Computed values

Within PBEsol, a neutral cobalt-on-titanium antisite defect (Co_Ti) (site 1 of 2) in ordered TiIrCoGa₀.₅Al₀.₅ [P-4m2] (32 atoms per supercell) is found to have a density of states N(E) averaged over approximately E_F ± 0.4 eV of 0.551 states/eV per atom, a spin polarization around the Fermi energy of 20.07 %, a total spin moment m_s of the cell of 9.052 μ_B and a largest local spin magnetic moment μ_spin of 1.309 μ_B.

Substitutional niobium on the hafnium site (Nb_Hf) in Hf₄AlP [I422] (1 in every 16 substituted) was studied in PBEsol, where its density of states N(E) averaged over approximately E_F ± 0.4 eV equals 0.477 states/eV per atom.

A film, in (010) orientation, of HfIn₂ (roughly 14 angstroms thick) was studied in r²SCAN, where its density of states N(E) averaged over approximately E_F ± 0.2 eV equals 0.341 states/eV per atom.

Within HSE06, the (001) surface plane of MoSi₂O₆ [C2/c] (film thickness 7.3 Å) is found to have a CBM depth below vacuum of 6.10 eV.

The (11-20) surface of Mg2Zn3S4Te [R3m] (3.9 Å film) was studied in r²SCAN, where its CBM depth below vacuum equals 3.14 eV.

A neutral vacancy on the sulfur sublattice (V_S) (next to 6 Pb) in MgPb₃S₂Se₂ [Pmm2] (relative to the pure elements, supercell of 32 atoms) was studied in r²SCAN, where its formation energy equals 2.18 eV.

A neutral tin-on-hafnium antisite defect (Sn_Hf) in HfSnS₂Te₂ [P3m1] (relative to the pure elements, supercell of 24 atoms) was studied in r²SCAN+rVV10 (remark: doubtful: it includes the strain energy of another functional's geometry), where its formation energy equals 3.55 eV.

Within PBEsol, Cr substituting for W in WTi2VC4 [P-1] (1 in 4) is found to have a substitution energy of 0.44 eV.

Within N12, YZrTiNi₉ [R3m] is found to have a calculated bandgap energy of 0.00 eV.

Within r²SCAN, the (110) surface of RuZn4 [I4/m] (17.7 Å film) is found to have a ⟨d_NN⟩ of 2.575 Å, a film thickness measured between the outermost atomic centers of 16.62 Å and a shortest interatomic contact of 2.483 Å.

Within PET-OMat-S (machine-learned potential), substitutional antimony on the cobalt site (Sb_Co) (6-fold site) in Hf₄Co₇Ge₆ [Im-3m] (1 in every 14 substituted) is found to have a substitution energy of 3.86 eV.

The (100) surface plane of titanium monosilicide [Cmmm] (film thickness 5.4 Å) was studied in HSEsol, where its WF equals 3.99 eV.

A neutral vacancy on the scandium sublattice (V_Sc) in ScTiPd₂ [P4/mmm] (relative to the pure elements, supercell of 32 atoms) was studied in HSE06 (remark: doubtful: it includes the strain energy of another functional's geometry), where its formation energy equals 1.46 eV.

Hg4SSe3 [Pmm2] was studied in TM, where its calculated energy gap between occupied and unoccupied states equals 0.000 eV.

Within HSE06, substitutional indium on the palladium site (In_Pd) in TaPd [P4/nmm] (1 in every 16 substituted) is found to have a substitution energy of 1.51 eV.

Within HSE06, the (111) surface of Ti6In2N [Fm-3m] (19.1 Å film) is found to have a density of states N(E) averaged over approximately E_F ± 0.2 eV of 0.619 states/eV per atom.

TaMoSi [Pnma] was studied in vdW-DF2, where its density of states N(E) averaged over approximately E_F ± 0.4 eV equals 0.720 states/eV per atom.

Pb substituting for In (site 3 of 4) in In4Ga3As7 [Cm] (1 in 12) was studied in PET-MAD-S 1.6 (machine-learned potential), where its substitution energy equals 1.15 eV.

Within SevenNet-0 (machine-learned potential), La₂Ag₂O₅ [C2/m] is found to have a G_Hill of 30.88 GPa, a modulus of elasticity (Hill average) of 81.88 GPa, a VRH Poisson's ratio of 0.326, a longitudinal sound velocity v_l (polycrystalline) of 4.202 km/s, a S-wave velocity of the polycrystalline material of 2.136 km/s and a Debye temperature from elastic constants of 285.0 K.

Within HSE06, the (10-10) surface of Mg3Y3PtSi2 [P-62m] (6.2 Å film) (remark: doubtful: it includes the strain energy of another functional's geometry) is found to have a surface energy γ of 1.38 J m-2.

Substitutional zinc on the gallium site (Zn_Ga) (10-fold site) in YRuGa₃ [Pm-3m] (1 in every 18 substituted) was studied in r²SCAN, where its substitution energy equals 0.48 eV.

Within rVV10, SbSeS [Cm] is found to have an effective mass of electrons of 0.29 m_e.

A nanosheet of CaZnAsCl [R-3m] (layer number N = 1) was studied in r²SCAN+D3(BJ), where its E_form equals -1.52 eV atom⁻¹.

A neutral vacancy on the lanthanum sublattice (V_La) in LaPdGeP [P4/nmm] (32 atoms per supercell) was studied in r²SCAN, where its density of states N(E) averaged over approximately E_F ± 0.4 eV equals 0.483 states/eV per atom.